{"formula": "Ti-In compound Ti₃In", "sg": "Pmmn, no. 59", "xc": "DFT (r2SCAN)", "electron-phonon coupling constant λ": 0.389, "electrons' mean free path at 300 K [nm]": 2.982}